Simulation summary

AM05 gives a (001) slab of Rh6Zn5B (Immm) (12.2 Å thick layer) a theoretical band gap of 0.00 eV.